RPBE run on tetrataenite (NiFe), (101) surface, 8.1 Å thick film finished: work function = 4.60 eV